Calculated properties

PtPd2Zn6 [C2/m], -1.5% biaxial strain parallel to (001) by SevenNet-l3i5 (machine-learned potential) → elastic strain energy 2.005 meV atom⁻¹, mean biaxial stress (tension positive) -1.468 GPa
Pb2Sn2HgS5 [Cm], +1.5% biaxial strain parallel to (001) by PBEsol → elastic strain energy 2.082 meV atom⁻¹, mean biaxial stress (tension positive) 0.929 GPa
Mn4NiAl5 [P4/mmm], +2% biaxial strain parallel to (100) by PET-OMat-S (machine-learned potential) → elastic strain energy 8.934 meV atom⁻¹, mean biaxial stress (tension positive) 5.314 GPa
α-W, uniaxial [111] strain of -2.25% by r2SCAN (remark: doubtful) → elastic strain energy 12.49 meV atom⁻¹
alpha-O, +2% [010] uniaxial strain, lateral dimensions fixed by r²SCAN+D3(BJ) (remark: doubtful: a control may not isolate what it is meant to, or may not be quite as described) → elastic strain energy 1.344 meV atom⁻¹, uniaxial stress σ (positive in tension) 0.041 GPa
Ge6Se5Te [C2/m], uniaxial [010] strain of +1% by r2SCAN → elastic strain energy 0.555 meV atom⁻¹, uniaxial stress σ (positive in tension) 0.800 GPa
Cs2HfBr5I [I4mm], +2% biaxial strain parallel to (110) by MACE-MPA-0+D3(BJ) (machine-learned potential) → elastic strain energy 2.072 meV atom⁻¹, mean biaxial stress (tension positive) 0.395 GPa
La8Pt2Se2TeS3 [C2/m], -1.5% biaxial strain parallel to (100) by PET-OMAD-S (machine-learned potential) → elastic strain energy 6.548 meV atom⁻¹, mean biaxial stress (tension positive) -2.727 GPa
LuHI2 [P63/mmc], uniaxial [11-20] strain of +1.6% by PET-MAD-S 1.6+D3(BJ) (machine-learned potential) → elastic strain energy 1.851 meV atom⁻¹, uniaxial stress σ (positive in tension) 1.413 GPa
Li4In2Al2Se3S5 [P1], +0.5% biaxial strain parallel to (100) by PET-OMAD-S (machine-learned potential) → elastic strain energy 0.273 meV atom⁻¹, mean biaxial stress (tension positive) 0.392 GPa
scheelite-type ScVO4, +1% biaxial strain parallel to (001) by PBEsol → elastic strain energy 2.013 meV atom⁻¹, mean biaxial stress (tension positive) 3.245 GPa
MgNiGaO4 [Imma], +1% biaxial strain parallel to (100) by MACE-MPA-0 (machine-learned potential) → elastic strain energy 1.887 meV atom⁻¹, mean biaxial stress (tension positive) 2.907 GPa